Within HSE06 ΔSCF on r²SCAN geometries, an In atom (neighbours O at 2.10, 2.14, 2.17, 2.19, 2.35 and 2.43 Å; nearest metal Ga at 2.87 Å; 2.62 Å from the defect) at interstitial H (charge +1; as a hydroxyl; nearest metals Zn at 2.3 Å, In at 2.6 Å, In at 2.6 Å, In at 2.6 Å and In at 3.0 Å) in In-Ga-Zn oxide (amorphous, 3:1:1 metal atomic ratio) (remark: not checked against measurements; a learned potential made the glass; the structure isn't a minimum in HSE06; includes a lasting rearrangement of the glass; without the cell's charged background, about 0.2 eV higher per unit of positive charge) is found to have a core-level In 3d binding-energy shift (relative to its element's mean in the defect-free film) of 0.72 eV.
An In atom (with a share of the trapped electrons; neighbours O at 2.09, 2.12, 2.25 and 2.30 Å; nearest metal In at 2.82 Å; 2.74 Å from the defect) at interstitial H (charge -1; as a hydroxyl; nearest metals Ga at 2.5 Å, Ga at 2.6 Å, In at 2.7 Å, In at 3.2 Å and Ga at 3.2 Å) in amorphous InGaO_x (In/Ga = 1/2) was studied in HSE06 ΔSCF on r²SCAN geometries (remark: not checked against measurements; a learned potential made the glass; metals trap two of the electrons, and in HSE06 such forms are almost never as stable as charge +1; without the cell's charged background, about 0.2 eV higher per unit of positive charge), where its core-level In 3d binding-energy shift (relative to its element's mean in the defect-free film) equals -0.63 eV.
Within HSE06 ΔSCF on r²SCAN geometries, an In atom (with a share of the trapped electrons; neighbours O at 2.23, 2.31 and 2.32 Å; nearest metal Zn at 3.07 Å; 4.09 Å from the defect) at interstitial H (charge -1; as a hydroxyl; nearest metals Zn at 2.3 Å, In at 2.5 Å, Zn at 2.6 Å, In at 2.8 Å and In at 2.8 Å) in In-Ga-Zn oxide (amorphous, 2:1:3 metal atomic ratio) (remark: not checked against measurements; a learned potential made the glass; it may ionize in a larger cell; metals trap two of the electrons, and in HSE06 such forms are almost never as stable as charge +1; without the cell's charged background, about 0.2 eV higher per unit of positive charge) is found to have a core-level In 3d binding-energy shift (relative to its element's mean in the defect-free film) of -0.88 eV.
The metal atom (of those within 4 Å) whose 1s level changes most at interstitial H (charge +1) in amorphous In-Ga-Zn oxide (In:Ga:Zn = 1:2:1) was studied in LAK ΔSCF on r²SCAN geometries (remark: not checked against measurements; a learned potential made the glass; without the cell's charged background, about 0.2 eV higher per unit of positive charge; some sites include a lasting rearrangement of the glass), where its core-level In 3d binding-energy shift (relative to its element's mean in the defect-free film, lowest of 10 sites where that is In) equals 0.08 eV, its core-level In 3d binding-energy shift (relative to its element's mean in the defect-free film, highest of 10 sites where that is In) equals 1.05 eV, its core-level In 3d binding-energy shift (relative to its element's mean in the defect-free film, mean over the 4 sites where it's bonded to 5 O) equals 0.68 eV, its core-level In 3d binding-energy shift (relative to its element's mean in the defect-free film, mean over the 5 sites where it's bonded to 6 O) equals 0.20 eV, its core-level Zn 2p binding-energy shift (relative to its element's mean in the defect-free film, mean over 13 sites where that is Zn) equals 0.28 eV and its core-level Zn 2p binding-energy shift (relative to its element's mean in the defect-free film, lowest of 13 sites where that is Zn) equals -0.41 eV.
An In atom (neighbours O at 2.05, 2.08, 2.16, 2.26 and 2.35 Å; nearest metal In at 3.18 Å; 2.38 Å from the defect) at an O vacancy (charge +2; the missing O was bonded to 2 In and 1 Ga; nearest metals In at 2.3 Å, In at 2.4 Å, Ga at 3.3 Å, In at 3.4 Å and In at 3.6 Å) in amorphous In-Ga oxide (In:Ga = 1:1) was studied in HSE06 ΔSCF on r²SCAN geometries (remark: not checked against measurements; a learned potential made the glass; without the cell's charged background, about 0.2 eV higher per unit of positive charge), where its core-level In 3d binding-energy shift (relative to its element's mean in the defect-free film) equals 0.76 eV.
Within LAK ΔSCF on r²SCAN geometries, an In atom (with a share of the trapped electrons; neighbours O at 2.09, 2.17, 2.17 and 2.17 Å; nearest metal In at 2.87 Å; 2.67 Å from the defect) at interstitial H (charge -1; as a hydroxyl; nearest metals Zn at 2.5 Å, Zn at 2.6 Å, In at 2.7 Å, In at 2.7 Å and In at 2.8 Å) in amorphous InZnO_x (In/Zn = 5/1) (remark: not checked against measurements; a learned potential made the glass; it may ionize in a larger cell; metals trap two of the electrons, and in HSE06 such forms are almost never as stable as charge +1; without the cell's charged background, about 0.2 eV higher per unit of positive charge) is found to have a core-level In 3d binding-energy shift (relative to its element's mean in the defect-free film) of -0.46 eV.
An In atom (with a share of the trapped electrons; neighbours O at 2.08, 2.22, 2.25 and 2.56 Å; nearest metal Ga at 2.68 Å; 5.34 Å from the defect) at interstitial H (charge -1; as a hydroxyl; nearest metals Ga at 2.6 Å, Ga at 2.6 Å, Ga at 2.8 Å, Ga at 3.4 Å and Zn at 3.4 Å) in In-Ga-Zn oxide (amorphous, 2:3:1 metal atomic ratio) was studied in HSE06 ΔSCF on r²SCAN geometries (remark: not checked against measurements; a learned potential made the glass; it may ionize in a larger cell; metals trap two of the electrons, and in HSE06 such forms are almost never as stable as charge +1; without the cell's charged background, about 0.2 eV higher per unit of positive charge), where its core-level In 3d binding-energy shift (relative to its element's mean in the defect-free film) equals -0.84 eV.
Within HSE06 ΔSCF on r²SCAN geometries, an In atom (with a share of the trapped electrons; neighbours O at 2.12, 2.13, 2.24 and 2.57 Å; nearest metal In at 2.86 Å; 1.87 Å from the defect) at an O vacancy (charge 0; the missing O was bonded to 4 In; nearest metals In at 1.9 Å, In at 2.1 Å, In at 2.3 Å, In at 2.8 Å and In at 3.9 Å) in amorphous In₂O₃ (a-In₂O₃) (remark: not checked against measurements; a learned potential made the glass; the structure isn't a minimum in HSE06; it may ionize in a larger cell) is found to have a core-level In 3d binding-energy shift (relative to its element's mean in the defect-free film) of -0.36 eV.
An In atom (neighbours O at 2.01, 2.04, 2.05, 2.23 and 2.43 Å; nearest metal Ga at 3.28 Å; 2.23 Å from the defect) at an O vacancy (charge +2; the missing O was bonded to 3 In and 1 Ga; nearest metals In at 1.9 Å, In at 2.2 Å, Ga at 2.4 Å, In at 2.6 Å and In at 3.3 Å) in amorphous In-Ga oxide (In:Ga = 3:1) was studied in HSE06 ΔSCF on r²SCAN geometries (remark: not checked against measurements; a learned potential made the glass; without the cell's charged background, about 0.2 eV higher per unit of positive charge), where its core-level In 3d binding-energy shift (relative to its element's mean in the defect-free film) equals 0.53 eV.
An In atom (with a share of the trapped electrons; neighbours O at 2.25, 2.30, 2.35 and 2.44 Å; nearest metal Zn at 3.21 Å; 2.29 Å from the defect) at an O vacancy (charge 0; the missing O was bonded to 1 In, 1 Ga and 1 Zn; nearest metals In at 2.3 Å, Zn at 2.3 Å, Ga at 2.6 Å, Ga at 2.6 Å and Zn at 3.2 Å) in In-Ga-Zn oxide (amorphous, 1:4:1 metal atomic ratio) was studied in LAK ΔSCF on r²SCAN geometries (remark: not checked against measurements; a learned potential made the glass; it may ionize in a larger cell; includes a lasting rearrangement of the glass), where its core-level In 3d binding-energy shift (relative to its element's mean in the defect-free film) equals -1.15 eV.
Within r²SCAN ΔSCF, the nearest metal to an H on metal at an O vacancy holding two H (charge 0) in In-Ga-Zn oxide (amorphous, 3:1:2 metal atomic ratio) (remark: not checked against measurements; a learned potential made the glass; some sites include a lasting rearrangement of the glass) is found to have a core-level In 3d binding-energy shift (relative to its element's mean in the defect-free film, mean over 8 sites where that is In) of 0.12 eV, a core-level In 3d binding-energy shift (relative to its element's mean in the defect-free film, lowest of 8 sites where that is In) of -0.19 eV, a core-level In 3d binding-energy shift (relative to its element's mean in the defect-free film, highest of 8 sites where that is In) of 0.42 eV, a scatter (1σ) of the core-level In 3d binding-energy shift (over 8 sites where that is In) of 0.19 eV, a core-level In 3d binding-energy shift (relative to its element's mean in the defect-free film, mean over the 3 sites where it's bonded to 4 O and 1 H) of 0.14 eV and a core-level In 3d binding-energy shift (relative to its element's mean in the defect-free film, mean over the 3 sites where it's bonded to 5 O and 1 H) of 0.15 eV.
An In atom (with a share of the trapped electrons; neighbours O at 2.09, 2.10, 2.22 and 2.22 Å; nearest metal Ga at 2.70 Å; 3.15 Å from the defect) at interstitial H (charge -1; as a hydroxyl; nearest metals Ga at 2.3 Å, In at 2.3 Å, In at 2.6 Å, In at 2.9 Å and Ga at 2.9 Å) in In-Ga-Zn oxide (amorphous, 3:2:1 metal atomic ratio) was studied in r²SCAN ΔSCF (remark: not checked against measurements; a learned potential made the glass; it may ionize in a larger cell; metals trap two of the electrons, and in HSE06 such forms are almost never as stable as charge +1; without the cell's charged background, about 0.2 eV higher per unit of positive charge), where its core-level In 3d binding-energy shift (relative to its element's mean in the defect-free film) equals -0.68 eV.